First-principles data

According to DFT (LDA), a neutral Nb vacancy in TaNb3C4 (Pm-3m) (32-atom cell) has a density of states within about 0.4 eV of the Fermi level of 0.343 states/eV per atom.
At the DFT-PBEsol level, a neutral vacancy on the Ti sublattice (VTi) in Pd3Ti (I4/mmm) (32-atom simulation cell) shows a density of states within about 0.4 eV of the Fermi level of 0.764 states/eV per atom.